Simulation summary

When an Al-on-Ge substitution in cristobalite-like germanium diselenide [I-42d] (chemical potentials referenced to the elemental phases) is calculated with r2SCAN+rVV10 with HSE06 band edges (remark: not checked against measurements), the formation energy with Fermi level in mid gap is -1.52 eV and the most stable charge with Fermi level in mid gap is -1 e.

We ran LAK on r2SCAN geometries on an In atom (neighbours O at 2.04, 2.09, 2.10 and 2.10 Å; nearest metal Zn at 3.21 Å; 4.87 Å from the defect) at an O vacancy (charge +1; the missing O was bonded to 1 Ga and 2 Zn; nearest metals Ga at 1.9 Å, Zn at 2.3 Å, Zn at 2.3 Å, Zn at 3.1 Å and In at 3.7 Å) in a-InGaZnO<sub>4</sub> (low density, 5.24 g/cc) (remark: not checked against measurements; a learned potential made the glass; the isotropic part lacks core polarization; this form is never the stable one in HSE06) and found that its isotropic ¹¹⁵In hyperfine coupling is 46.2 MHz, its principal ¹¹⁵In hyperfine value (smallest in size) is 45.2 MHz, its principal ¹¹⁵In hyperfine value (middle in size) is 45.5 MHz and its principal ¹¹⁵In hyperfine value (largest in size) is 47.7 MHz.

We ran harmonic transition-state theory on r2SCAN+rVV10//rev-vdW-DF2 on the reaction SiCl4* → SiCl3* + Cl* on Ru/Si-terminated CsCl-type RuSi(110) (remark: the same calculation in rev-vdW-DF2 missed its lab check on barriers; DFT didn't follow the whole path) and found that its log10 of the forward rate constant in s⁻¹ (200 °C) is 4.8, its log10 of the forward rate constant in s⁻¹ (300 °C) is 6.1, its log10 of the forward rate constant in s⁻¹ (400 °C) is 7.1, its log10 of the backward rate constant in s⁻¹ (300 °C, per site at unit coverages) is -2.8 and its log10 of the reaction probability per collision from the gas (300 °C) is -5.3.

We ran RPBE//rev-vdW-DF2 on the reaction Co(Cp)* → Co(cyclo[CCHCHCHCH])* + H* on Si-terminated CoSi2(111) precovered with 2.0 Co(Cp) per nm² (cell cross-section 1.49 nm^2) (remark: only an estimate, as no saddle converged; the clean surface's cell may differ in width; it binds differently on the clean surface) and found that its energy of the transition state less that on the clean surface, both relative to the gas is 0.98 eV.

When a P-on-Si substitution adjacent to an O monovacancy in alpha-quartz silica (total magnetic moment 0 μB for q = +3 and 1 μB for q = +2, metastable configuration at q = +2) is calculated with DD-r2SCAN (remark: it has rearranged away from the named sites; the pair isn't bound at some charges; an unsure charge correction; other motions may carry the capture; the carrier changes its orbital on the way; such barriers missed their lab check, and real ones can be far lower), the Marcus capture barrier (electron capture at charge +3) is 1.16 eV.

We ran r2SCAN+rVV10 on polar orthorhombic (Pca21) ZrO2 with Y on 6.25% of the cation sites and compensating vacancies on 1.56% of the O sites (stress-free, one quasi-random Zr30Y2O63 cell, uniform polarization reversal through the tetragonal structure) and found that its volume per cation site (at the transition state) is 34.23 Å³ and its calculated band gap (at the transition state) is 4.1 eV.

We ran r2SCAN+rVV10 on a single Ru adatom on Co(0001) with Pb in a quarter of its top layer (remark: not checked against measurements; the adatom is metastable, as it's lower once it enters or rearranges the surface; the added element's arrangement is assumed) and found that its hopping diffusion barrier in the easiest direction is 0.940 eV and its barrier for exchange with a surface atom is 1.151 eV.

We ran DFT-r2SCAN on Al on Ta's site in TiTaN2 [I41/amd] (an ordered alloy) and found that its Bader charge of Al is 2.54 e, its magnetic moment of Al is 0.0 μB, its relaxation volume is -3.9 Å³ and its shortest Al-N distance is 1.98 Å.